DFT results

## cubic ZnO in #216
vdW-DF-C09 results
shear modulus (Hill average): 25.83 GPa
Young's modulus (Hill average): 73.40 GPa
elastic constant C11: 164.8 GPa
elastic constant C12: 149.4 GPa
elastic constant C44: 54.52 GPa
experiment: ZnO (P63mc): shear modulus 45.6 GPa (polycrystal, 298 K); ZnO (wurtzite, P63mc): Young's modulus 126 GPa (single crystal, average computed from measured stiffnesses)

## triclinic Ca2MgH4Sb2O10 in #2
MACE-MPA-0 (machine-learned potential) results
shear modulus (Hill average): 23.21 GPa
Young's modulus (Hill average): 58.98 GPa
Poisson's ratio (Hill average): 0.271
longitudinal speed of sound in a polycrystal: 4.505 km/s
transverse speed of sound in a polycrystal: 2.526 km/s
elastic Debye temperature: 362.6 K

## In2GaAlO6 in R3
SevenNet-0 (machine-learned potential) results
shear modulus (Hill average): 68.41 GPa
Young's modulus (Hill average): 181.7 GPa
elastic constant C11: 299.8 GPa
elastic constant C12: 157.0 GPa
elastic constant C13: 112.4 GPa
elastic constant C33: 241.6 GPa

## rhombohedral KYS2 in #166
PET-MAD-S 1.6 (machine-learned potential) results
shear modulus (Hill average): 31.39 GPa
Young's modulus (Hill average): 76.79 GPa
elastic constant C11: 98.07 GPa
elastic constant C12: 23.56 GPa
elastic constant C13: 24.72 GPa
elastic constant C33: 76.44 GPa

## tetragonal ScSbO4 in #82
PBEsol results
shear modulus (Hill average): 5.48 GPa
Young's modulus (Hill average): 13.46 GPa
elastic constant C11: 22.23 GPa
elastic constant C12: -5.09 GPa
elastic constant C13: 5.27 GPa

## tetragonal Ba2ZrSnO6 in #123, in the Pb2ZrSnO6 lattice
PBE results
shear modulus (Hill average): 99.86 GPa
Young's modulus (Hill average): 250.8 GPa
elastic constant C11: 304.8 GPa
elastic constant C12: 117.0 GPa
elastic constant C13: 95.49 GPa

## hexagonal NbW2C3 in #194
PET-OMat-S (machine-learned potential) results
shear modulus (Hill average): 72.53 GPa
Young's modulus (Hill average): 198.9 GPa
Poisson's ratio (Hill average): 0.371

## rhombohedral HgSnS3 in #148
PET-OMat-S+D3(BJ) (machine-learned potential) results
shear modulus (Hill average): 14.66 GPa
Young's modulus (Hill average): 39.74 GPa
elastic constant C11: 113.1 GPa
elastic constant C12: 54.25 GPa
elastic constant C13: 22.28 GPa
elastic constant C33: 46.05 GPa